{"compound": "tetragonal Sc₃Mo₄", "space_group": "I4/mmm", "method": "DFT (r2SCAN)", "E_form [eV per atom]": 0.02}
{"compound": "V3AsN", "space_group": "Cmcm", "system": "(110) surface, 11.7 Å film", "method": "PET-OMAD-S (machine-learned potential)", "remark": "doubtful: the cells may differ in a second way, such as a distortion that only some of them made, so their differences needn't come from the stated change", "E_surf [J/m²]": 1.98}
{"compound": "triclinic Nb₂O₅", "space_group": "P1̄", "system": "substitutional Co on the Nb site, substituted fraction x = 1/8", "method": "DFT-PBEsol", "remark": "doubtful: it relaxed to a cell whose proportions differ from the given one's by over 8%", "substitution energy E_sub [eV]": 8.88}
{"compound": "tetragonal CaAuCuGe₂", "space_group": "I4̄m2", "method": "DFT (LDA)", "electronic DOS in a window of about ±0.2 eV centered on the Fermi energy [states/eV per atom]": 0.305}
{"compound": "CuSiAsS", "space_group": "R3m", "system": "(11-20) surface, 9.4 Å film", "method": "v2-sregTM", "electron affinity (EA) [eV]": 4.82}
{"compound": "hexagonal MgCr₆P₄", "space_group": "P6̄m2", "system": "neutral Mg-on-Cr antisite defect (11-fold site), 33-site supercell, all Δμ = 0 relative to the elemental phases", "method": "PET-OMat-S (machine-learned potential)", "energy of formation [eV]": 1.36}
{"compound": "monoclinic TaPtS₂Se₂", "space_group": "Cm", "system": "ultrathin sheet, 4 layers thick", "method": "rev-vdW-DF2", "remark": "doubtful", "work function φ [eV]": 4.94}
{"compound": "monoclinic CoVO₄", "space_group": "C2/m", "system": "(001) slab, 11.8 Å thick layer", "method": "hybrid DFT (HSE06)", "ionization potential (IP) [eV]": 7.55}
{"compound": "orthorhombic Ti₃VO₈", "space_group": "Immm", "system": "neutral vacancy on the Ti sublattice (site 2 of 2), 36-site supercell, all Δμ = 0 relative to the elemental phases", "method": "optB88-vdW", "remark": "doubtful: it includes the strain energy of another functional's geometry", "energy of formation [eV]": 9.16}
{"compound": "Zn4HfSn3O12", "space_group": "P-1", "method": "DFT (r2SCAN)", "mean atomic volume [Å³/atom]": 11.1}
{"compound": "trigonal Sc₃AgIn₂", "space_group": "P3̄m1", "method": "hybrid DFT (HSE06)", "calculated electronic band gap [eV]": 0.00}
{"compound": "triclinic AsNbO₄", "space_group": "P1̄", "system": "ultrathin sheet, 2 layers thick", "method": "MS-B86bl", "electron affinity (EA) [eV]": 3.15}